Computed values

## baddeleyite (ZrO2), Nb_Zr–Si_Zr, charge 0, spin 1/2, about C1 symmetry, nucleus: Si with 4 O at 1.64 to 1.72 Å, part of the defect, 3.8 Å from the atom with the most spin
PBEsol on HSE06 geometries results
remark: the isotropic part lacks core polarization
A_iso(²⁹Si): -4.32 MHz
b(²⁹Si) (A∥ = a + 2b): -0.39 MHz